* GeSe2Sn (P21/m, #11): r²SCAN+rVV10 interband ε_2 at 3 eV 23, interband ε_2 at 5 eV 4.4
* B2Mg3MnO8 (C2/m, #12): r²SCAN+U shifted to the HSE06 gap direct-transition absorption onset at α = 1 × 10⁴ cm⁻¹ 2.88 eV, theoretical absorption edge offset above E_g 0.11 eV, direct-transition absorption onset at α = 10 × 10⁴ cm⁻¹ 3.06 eV, coefficient of direct absorption for 589 nm light 0.00 per μm, η_max of an ideal 0.5 μm thick solar cell (direct transitions only) 5.7 %
* HfMoTiZn (P4mm, #99): DFT-r2SCAN Ti quadrupolar coupling magnitude 8.13 MHz, highest NQR transition frequency for Ti 1.74 MHz, electric field gradient V_zz at Mo 9.42 ×10²¹ V/m², electric field gradient asymmetry η at the molybdenum nucleus 0.00, Mo quadrupolar coupling magnitude 5.01 MHz, highest NQR transition frequency for Mo 1.50 MHz
* MgPd4 (I4/m, #87): DFT-r2SCAN R at λ = 450 nm 56 %, R at λ = 550 nm 60 %, R at λ = 633 nm 64 %, R at λ = 650 nm 64 %
* V3W (Cmcm, #63): DFT-r2SCAN 3d-projected electron count per V site in the occupied bands 3.9, normalized first moment of the occupied V 3d projected density of states about E_F -1.50 eV, 5d-projected electron count per W site in the occupied bands 5.1, normalized first moment of the occupied W 5d projected density of states about E_F -2.19 eV
* CeGeS4Tl2 (P2/m, #10): r²SCAN+rVV10 electric field gradient V_zz at Ge 1.23 ×10²¹ V/m², electric field gradient asymmetry η at the germanium nucleus 0.04, Ge quadrupolar coupling magnitude 5.83 MHz, highest NQR transition frequency for Ge 0.971 MHz
* MgMn4O8 (C2/m, #12): r²SCAN+U 3d-projected electron count per Mn site in the occupied bands 4.8, VBM-referenced center of mass of the occupied Mn 3d partial DOS -3.69 eV, 2p-projected electron count per O site in the occupied bands 5.1, VBM-referenced center of mass of the occupied O 2p partial DOS -3.11 eV
* Ag3ScY2 (P4/mmm, #123): DFT-r2SCAN optical dielectric constant (real part, 633 nm) -3.3, Im(ε) at 633 nm 6.5
* BiGa2Sr5 (I4/mcm, #140): DFT-r2SCAN NN Ga–Ga separation 2.61 angstrom, Sr–Ga nearest-neighbor distance 3.30 angstrom, Sr–Bi nearest-neighbor distance 3.61 angstrom
* Ca4RhCu3 (Pmm2): DFT-r2SCAN optical dielectric constant (real part, 633 nm) -4.8, Im(ε) at 633 nm 13
* V2PdPt9 (P4/mmm): DFT-r2SCAN density of states at the Fermi level 0.94 per eV per atom
* AuSiV6 (Pm-3, #200): DFT-r2SCAN stiffness matrix element C11 367 GPa, stiffness matrix element C12 124 GPa, stiffness matrix element C44 91.3 GPa
* O4SeYb (Cmcm, #63): DFT-r2SCAN R at λ = 450 nm 12 %, R at λ = 550 nm 8 %, R at λ = 633 nm 5 %, R at λ = 650 nm 5 %
* La2Rb2S6U (C2/m, #12): r²SCAN+rVV10 4p-projected electron count per Rb site in the occupied bands 6.0, VBM-referenced center of mass of the occupied Rb 4p partial DOS -11.14 eV, 5d-projected electron count per La site in the occupied bands 1.7, 4f-projected electron count per La site in the occupied bands 0.2, VBM-referenced center of mass of the occupied La 4f partial DOS -1.99 eV, 6d-projected electron count per U site in the occupied bands 2.3
* AlMgS4V (Imma, #74): DFT-r2SCAN electron m* (∥ a) 0.33 m_e, electron effective mass along b 1.6 m_e, effective mass of electrons along the crystallographic c axis 19 m_e
* Hf6FeGa2 (P-62m): DFT-r2SCAN density of states at the Fermi level 1.00 per eV per atom